a-SiO₂ (4.1 OH/nm²), Mo(CO)6 adsorbed on a full inhibitor layer of butylphosphonic acid (bound by BuPO3H2 + OH* → PC4H10O3* + H2O; 3.4 per nm²), less one molecule per cell,, 1.45 nm² of surface per supercell by transition-state theory on optB88-vdW//r2SCAN+rVV10 (remark: not checked against measurements; one patch of a glass that a learned potential made; the slab has a lower form; with estimated vibrations) -> Arrhenius parameter E_a of molecular desorption at 250 °C 1.14 eV, lg(k_des/s⁻¹), molecular desorption, T = 150 °C 2.8, lg(k_des/s⁻¹), molecular desorption, T = 250 °C 5.4, lg(k_des/s⁻¹), molecular desorption, T = 350 °C 7.2
adatom of silicon on the MnP-type RhSi(101) surface terminated by both Rh and Si atoms, lowest-energy displacement pattern found for the top atoms in the termination's own unit cell by RPBE + transition-state theory with r2SCAN vibrations (remark: the same calculation in r2SCAN missed its lab check on pure metals' adatoms; a lower path may exist) -> log10 D of the defect itself, not weighted by its concentration, in cm²/s at 300 °C across [010] -7.8, log10 of the surface diffusion coefficient for mass transport times layer thickness, δD_s in cm³/s, at 100 °C across [010] for the stoichiometric crystal -30.9, log10 of the surface diffusion coefficient for mass transport times layer thickness, δD_s in cm³/s, at 300 °C across [010] for the stoichiometric crystal -23.3, log10 of the surface diffusion coefficient for mass transport times layer thickness, δD_s in cm³/s, at 400 °C across [010] for the stoichiometric crystal -21.2
borophosphosilicate glass with a 3:2:14 molar ratio of boron to phosphorus to silicon (model composition Si₂₈B₆P₄O₇₅), one Xe atom, guest in the most stable position of one cell, its centre 2.97 Å from the nearest atom of the empty glass, nearest guest–host pair Xe–O at 3.24 Å by r2SCAN+rVV10 (remark: not checked against measurements; the glass is a bond-switching model) -> solution energy (relative to the free gas, negative if bound) -0.26 eV, ZPE correction to the solution energy 0.01 eV
O-doped Ir Σ5 (310)[001] symmetric tilt grain boundary (fcc), solute concentration at the boundary of 1 atom/0.94 nm² by RPBE (remark: only its sign in r2SCAN was checked against measurements) -> change in ideal work of separation per segregant atom, Rice-Wang thermodynamic model, segregant remaining at its as-fractured site (negative if embrittling) -2.17 eV